{"formula": "CGe3", "sg": "P3m1", "case": "H_i× center, 36 atoms/cell", "xc": "DFT (PBE)", "largest shift of a host atom [Å]": 0.629}
{"formula": "(100) D023 Al3Ti surface", "case": "9.7 Å slab", "xc": "DFT (r2SCAN)", "density of states within about 0.2 eV of the Fermi level [states/eV per atom]": 0.437}
{"formula": "(100) GaZr2 surface", "sg": "I4/mcm", "case": "9.9 Å slab", "xc": "DFT (r2SCAN)", "density of states within about 0.2 eV of the Fermi level [states/eV per atom]": 0.890}
{"formula": "AsGa3In2N4", "sg": "P1", "xc": "DFT (PBE)", "remark": "doubtful: it includes the strain energy of another functional's geometry", "energy of formation [eV per atom]": -0.1}